otherwise H-covered Si(110), band of the antisymmetric C-H stretch of CH3 bonded to Ge (2 modes per cell) at the reacting site before the step CH3* + H* → CH4(g) (at two bonded surface atoms (Ge-CH3 and Ge-H)), 1.3 nm² cell | rev-vdW-DF2 | average length of the bonds undergoing the stretching vibration: 1.099 Å